Simulation summary

Within transition-state theory on rev-vdW-DF2//r²SCAN+rVV10, the reaction [C6H14Si]H* + RuO4 → [C6H14Si]ORuO2(OH)* at a full inhibitor layer of butyl(dimethylamino)dimethylsilane (bound by SiMe2(nBu)(NMe2) + H* → SiC6H15* + C2H7N; 0.7 per nm²) on methylated amorphous SiO2 (a model of SiOCH), with 2.8 Si-CH3 and 1.4 OH per nm² (1.45 nm² cell, gas at 10 Pa) (remark: not checked against measurements; one patch of a glass that a learned potential made; the slab may have a lower form; with estimated vibrations) is found to have an Arrhenius parameter E_a for the rate constant from the adsorbed state at 250 °C of 0.83 eV, a lg(k/s⁻¹) for the reaction starting from the adsorbed state, 250 °C of 4.6, a log10 of the reverse rate constant in s⁻¹ at 250 °C of 0.1 and a log10 of the reactive sticking coefficient at 250 °C of -8.9.
The reaction N-H* + HBpin → N-B(pin)* + H2 (HBpin = pinacolborane) on amorphous Si3N4 with 4.3 NH2 and 4.3 NH per nm² (1.16 nm² cell, gas at 10 Pa) was studied in transition-state theory on HSE06-D3(BJ)//r²SCAN+rVV10 (remark: r2SCAN+rVV10 missed its lab check on sticking probabilities; its edge-sharing tetrahedra may be unusually reactive; one patch of a glass that a learned potential made; the slab has a lower form), where its Arrhenius parameter E_a for the rate constant from the adsorbed state at 250 °C equals 0.90 eV, its lg(k/s⁻¹) for the reaction starting from the adsorbed state, 250 °C equals 3.7, its log10 of the reverse rate constant in s⁻¹ at 250 °C equals -3.1 and its log10 of the reactive sticking coefficient at 250 °C equals -5.9.
The reaction Ru(EtCp)2 → C14H17Ru* + H* (by C-H scission; Ru(EtCp)2 = bis(ethylcyclopentadienyl)ruthenium) at a full inhibitor layer of hexanethiol (bound by HexSH → C6H13S* + ½ H2; 5.7 per nm²) on clean ruthenium (0001) surface (1.57 nm² cell, gas at 10 Pa) was studied in transition-state theory on r²SCAN+rVV10 (remark: not checked against measurements; a structure isn't fully relaxed; from a constrained structure, not a true saddle; the inhibitors move aside, over an unknown barrier; with estimated vibrations), where its Arrhenius parameter E_a for the rate constant from the adsorbed state at 250 °C equals 5.75 eV, its log10(A / s⁻¹) for the reaction from the adsorbed state at 250 °C equals 12.8, its lg(k/s⁻¹) for the reaction starting from the adsorbed state, 250 °C equals -42.6 and its log10 of the reactive sticking coefficient at 250 °C equals -58.0.
Within transition-state theory on r²SCAN+rVV10, the reaction SiH2(NEt2)2 → SiH(NEt2)2* + H* (SiH2(NEt2)2 = bis(diethylamino)silane) at a full inhibitor layer of butanethiol (bound by BuSH → C4H9* + S* + ½ H2; 2.7 per nm²) on clean tungsten (110) surface (1.48 nm² cell, gas at 10 Pa) (remark: not checked against measurements; from a constrained structure, not a true saddle; the inhibitors move aside, over an unknown barrier; the top may be a constrained point on the way into the layer; with estimated vibrations) is found to have an Arrhenius parameter E_a for the rate constant from the adsorbed state at 250 °C of 1.29 eV, a log10(A / s⁻¹) for the reaction from the adsorbed state at 250 °C of 12.1, a lg(k/s⁻¹) for the reaction starting from the adsorbed state, 250 °C of -0.4, a log10 of the reverse rate constant in s⁻¹ at 250 °C of -0.5 and a log10 of the reactive sticking coefficient at 250 °C of -11.6.